DFT results

CsMnCl3 (Pm-3m), Sr substituting for Mn, 1 in 8 by r2SCAN => net spin moment of the cell 5 μB, largest spin moment on one atom 4.554 μB
AuCu3 (Pmmm, #47), Li substituting for Au, 1 in 8 by r2SCAN+SOC => density of states within about 0.4 eV of the Fermi level 0.282 states/eV per atom
Ta2W6NbMo (Amm2, #38) by PBEsol => formation energy -0.07 eV per atom
Sc4Ru2NiGa (R-3m, #166) by SOGGA11 => density of states within about 0.4 eV of the Fermi level 0.543 states/eV per atom
TiV2Se6 (C2/m), sheet, 2 layers by HSE06+D3(BJ) => work function 5.86 eV
BiSbSe3, 2D slab by WC => ionization energy 5.67 eV
ordered Hf0.75Zr0.25O2 (P-42m, #111) by SCAN+rVV10 => calculated widest gap near the Fermi level 4.955 eV, calculated gap between filled and empty levels 4.955 eV
Sr2In7Ge (P-4m2), neutral Sr interstitial, 30-atom cell, from the pure elements by PBEsol => formation energy 2.28 eV
Cu2InAlO4 (C2/m), neutral In vacancy, 32-atom cell by B3LYP => calculated widest gap near the Fermi level 1.550 eV, calculated gap between filled and empty levels 0.000 eV, net spin moment of the cell 3 μB, largest spin moment on one atom 0.413 μB
NaSnF2Cl (P21/m) by PET-MAD-S 1.6 (machine-learned potential) (remark: without LO-TO splitting) => highest zone-center phonon 437 cm⁻¹
(001) Y2Ge3 surface (Immm, #71), 4.2 Å film by BEEF-vdW => work function 2.75 eV
(110) Zr3In2Al surface (P4/mmm, #123), 8.7 Å film by r2SCAN+SOC => work function 3.86 eV